Calculated properties

hexagonal ClCs [P6_3/mmc] was studied in r²SCAN (remark: doubtful: it includes the strain energy of another functional's geometry), where its energy per atom referenced to the CsCl-type structure equals 60.79 meV per atom.